Simulation summary

Q: What does hybrid DFT (HSE06) give for Na3Ag2Cu(CN)6 in C2/m?
A: The calculated direct gap E_g^dir is 3.01 eV.

Q: What does DFT (PBE) give for ZrI2Cl2 in P2/m?
A: The mass per unit volume is 3.28 g/cm³, the energy above the convex hull of competing phases is 91 meV per atom and the E_coh per atom is 3.65 eV atom⁻¹.

Q: What does DFT (r2SCAN) give for LaH2F in Fm-3m?
A: The V/N is 11.1 Å^3/atom.

Task: estimate the G0W0 from r2SCAN (with r2SCAN's spin-orbit coupling added) result for Rb2SnSb2 in Ibam.
Answer: calculated lowest direct G₀W₀ quasiparticle gap including SOC 1.58 eV and calculated difference between the direct and fundamental band gaps (G0W0+SOC) 0.10 eV

Q: What does r2SCAN+rVV10 give for KTiCl3 in P63/mmc?
A: The mass per unit volume is 2.61 g/cm³, the energy above the convex hull of competing phases is 4 meV per atom and the E_coh per atom is 4.00 eV atom⁻¹.

Task: estimate the hybrid DFT (HSE06) result for SrAl2H8 in C2/m.
Answer: calculated electronic band gap 4.61 eV

Task: estimate the DFT (PBE) result for Rb2PtP2 in Cmcm.
Answer: mass per unit volume 4.74 g/cm³, energy above the convex hull of competing phases -105 meV per atom and E_coh per atom 3.35 eV atom⁻¹

Task: estimate the DFT (r2SCAN) result for cotunnite-type SrH2 in Pnma.
Answer: mass per unit volume 3.34 g/cm³, energy above the convex hull of competing phases -573 meV per atom and E_coh per atom 2.82 eV atom⁻¹
In experiments on it, the density is 3.27 g/cm³ (distorted PbCl2 type) and the cohesive energy is 2.69 eV per atom.

Task: estimate the rev-vdW-DF2 result for LiBa2Pt3 in R-3m.
Answer: ΔE_f -0.73 eV atom⁻¹

Q: What does r2SCAN+rVV10 give for RbSnCl3 in P21/c?
A: The mass per unit volume is 3.36 g/cm³, the energy above the convex hull of competing phases is -11 meV per atom and the E_coh per atom is 3.34 eV atom⁻¹.

Task: estimate the DFT (PBE) result for K2ThO3 in Immm.
Answer: mass per unit volume 5.37 g/cm³, energy above the convex hull of competing phases 78 meV per atom and E_coh per atom 5.41 eV atom⁻¹
In the lab, K2ThO3 (monoclinic, Li2TiO3 type, C2/c) shows a density of 5.4 g/cm³ (experimental density).

Task: estimate the r2SCAN+rVV10 result for Ta5C2PCl in P-3m1.
Answer: V/N 14.7 Å^3/atom

Q: What does DFT (r2SCAN) give for La9Ni2Sb8 in P31m?
A: The mass per unit volume is 6.22 g/cm³, the energy above the convex hull of competing phases is 98 meV per atom, the E_coh per atom is 4.66 eV atom⁻¹ and the electronic DOS g(E_F) is 0.15 per eV per atom.

Q: What does DFT (r2SCAN) give for KLaW2O8 in I-4?
A: The magnetization M is 0.00 μB/atom.

Q: What does DFT (r2SCAN) give for CrNiRh in Imm2?
A: The highest magnetic moment on any atom is 2.50 μB, the magnetization is 0.00 T, the abs((N_↑ − N_↓)/(N_↑ + N_↓)) at E_F is 0.0 % and the ferromagnetic stabilization energy relative to the lowest competing magnetic order is -188 meV per magnetic atom.

Task: estimate the r2SCAN+rVV10 result for LiCuIn2Te4 in I-4.
Answer: mass per unit volume 5.41 g/cm³, energy above the convex hull of competing phases 7 meV per atom and E_coh per atom 3.17 eV atom⁻¹